1. Sr3Cu4Ag4 (space group Immm): r²SCAN formation energy from the elements -0.1 eV/atom
2. PtIr7N16 (space group P1): r²SCAN formation energy from the elements 0.4 eV/atom
3. CsNi2Se2 (space group C2/m), spin-paired calculation: r2SCAN+rVV10 formation energy from the elements -0.6 eV/atom
4. Hf24VGe15 (space group Imm2): GGA-PBEsol formation energy from the elements -0.7 eV/atom
5. RbSbSe2 (space group P-1): r²SCAN formation energy from the elements -0.8 eV/atom
6. LaCu4Zn2 (space group Pnma): r2SCAN+rVV10 formation energy from the elements -0.2 eV/atom
7. Mg7CrMo16O32 (space group I222): r2SCAN+U formation energy from the elements -2.2 eV/atom
8. Y3ZnGa2 (space group P-3m1): r²SCAN formation energy from the elements -0.6 eV/atom
9. La3B2N4 (space group Immm): r²SCAN formation energy from the elements -1.5 eV/atom
10. Ho2Co2Ga (space group Immm): r²SCAN formation energy from the elements -0.4 eV/atom
11. TlGaS (space group P31m): r2SCAN+rVV10 formation energy from the elements -0.4 eV/atom
12. (NH4)8(TeBr5F)(TeBr6)3 (space group P4mm): HSE06+D3 formation energy from the elements -0.6 eV/atom